Simulation summary

Cd3SSeTe in Cm, (010) surface, 8.7 Å film by HSE06@PBE -> calculated lowest direct bandgap 2.286 eV
Si3GeSn2 in No. 44, (100)-oriented surface, H-terminated 6.2 Å slab by HSE06@PBE -> calculated lowest direct bandgap 1.674 eV